Calculations on hexagonal Ni₃Fe₃SbAs₂ (P6̄2m) with HSE06 (remark: not the ground state; doubtful: the cell and its end members may not have kept one structure) yield a formation energy referenced to the P6̄2m phases of FeNiAs and FeNiSb of -0.964 meV/atom.